DFT results

an unsupported 6-cation-layer Hf0.5Zr0.5O2 (101) slab cleaved from the tetragonal P42/nmc phase (indexed on a 3.6 × 3.6 × 5.2 Å cell, Hf and Zr in alternate planes, with 2 H2O taken up on each face, doped with 2 Gd for Hf and 1 O vacancy per 45 Å² cell, dopants in the outermost cation layer at the face with the higher vacuum level before doping) was studied in r2SCAN+rVV10 (remark: not checked against measurements), where its E_sol (from bixbyite Gd2O3, releasing m-HfO2) equals -0.761 eV per Gd.
a free-standing (111) slab of polar orthorhombic (Pca21) ZrO2 with 6 cation layers (polar axis c, 1 OH⁻ on the positive face and 1 H⁺ on the negative face, with 2 Gd for Zr and 1 O vacancy per 46 Å² cell, dopants in the outermost cation layer at the positive face) was studied in PBEsol on r2SCAN+rVV10 geometries (remark: not checked against measurements; includes a lasting rearrangement of the host), where its E_sol (from bixbyite Gd2O3, releasing m-ZrO2) equals -0.852 eV per Gd.
a free-standing HfO2 slab (parent phase: antipolar orthorhombic Pbca, orientation: (001), cation layers: 6) (10.0 × 5.2 × 5.0 Å cell setting, adsorbate-free, 2 Hf-site Gd dopant(s) and 1 vacant O site(s) per 52 Å² cell, dopants at mid-thickness) was studied in PBEsol on r2SCAN+rVV10 geometries (remark: not checked against measurements; includes a rearrangement of a face), where its E_sol (from bixbyite Gd2O3, releasing m-HfO2) equals 0.322 eV per Gd and its abs. change in face-to-face E_vac offset (doped vs. undoped) equals 1.05 eV.